Computed values

formula; symmetry; system; method; remark; result
BiVS4; P-6m2; Pb substituting for Bi, 1 in 4; PBE+D3(BJ); -; N(E) within ~0.4 eV of E_F 0.692 states/eV per atom
Ta2W3Mo2; Fmm2; Nb substituting for W (next to 4 Mo and 4 W), 16.7% Nb; DFT-PBEsol; -; N(E) within ~0.4 eV of E_F 0.559 states/eV per atom
C2 Nb1 Si1; P6_3mc; -; DFT-PBEsol; -; N(E) within ~0.4 eV of E_F 0.400 states/eV per atom
Ag5 Cu1 Sn2; P2_1/m; Bi substituting for Sn (Bi_Sn) (next to 11 Ag and 1 Cu), 12.5% Bi substitution; DFT-PBEsol; doubtful; N(E) within ~0.4 eV of E_F 0.277 states/eV per atom
As1 Nb4 P3; C2; -; DFT (LDA); doubtful: the average over energy may be far from the value at the Fermi level itself, and can even change the other way; N(E) within ~0.4 eV of E_F 0.281 states/eV per atom
palladium (Pd); -; -; DFT-r2SCAN; doubtful; N(E) within ~0.4 eV of E_F 1.576 states/eV per atom
gamma-titanium monoaluminide; P4/mmm; -; DFT-r2SCAN; -; N(E) within ~0.4 eV of E_F 0.791 states/eV per atom
C3 Hf1 Ta2; C2/m; -; r2SCAN+SOC; -; N(E) within ~0.4 eV of E_F 0.259 states/eV per atom
β-pyrochlore CsOs2O6; -; neutral Cs vacancy (V_Cs), 36-site supercell; DFT-r2SCAN; doubtful: the average over energy may be far from the value at the Fermi level itself, and can even change the other way; N(E) within ~0.4 eV of E_F 0.597 states/eV per atom
A15 trivanadium silicide; Pm-3n; neutral Si-on-vanadium antisite defect (Si_V), 32-site supercell; DFT-PBE; doubtful: the average over energy may be far from the value at the Fermi level itself, and can even change the other way; N(E) within ~0.4 eV of E_F 1.001 states/eV per atom
cobalt monoaluminide (CoAl); P6_3/mmc; In substituting for Al (In_Al), 25% In substitution; DFT-PBEsol; -; "N(E) within ~0.4 eV of E_F 0.874 states/eV per atom; spin polarisation of the electronic states near the Fermi level -34.58 %; total spin moment per cell 2.54 Bohr magnetons; maximum site-projected spin moment 0.736 Bohr magnetons"
Hf1 Mo1 Si1; Pnma; -; DFT-PBEsol; -; N(E) within ~0.4 eV of E_F 0.434 states/eV per atom
Ag4 Ge1 Pb2 S8 Si1; C2; -; DFT-r2SCAN; -; N(E) within ~0.4 eV of E_F 0.094 states/eV per atom
CuZnO2; P3m1; N substituting for O (site 2 of 6), 1 in 18; DFT-PBEsol; -; N(E) within ~0.4 eV of E_F 0.764 states/eV per atom
Ga1 In4 Te5; R-3m; -; PW91; -; "N(E) within ~0.4 eV of E_F 0.455 states/eV per atom; Voigt–Reuss–Hill shear modulus 17.02 GPa; E_Hill 44.71 GPa; c11 64.34 GPa; c12 29.09 GPa; c13 29.04 GPa"
Co1 Ir1 Ti2; P4/mmm; neutral Co vacancy (V_Co), 32-site supercell; DFT-r2SCAN; -; "N(E) within ~0.4 eV of E_F 0.578 states/eV per atom; spin polarisation of the electronic states near the Fermi level 5.44 %; total spin moment per cell 2.926 Bohr magnetons; maximum site-projected spin moment 1.661 Bohr magnetons"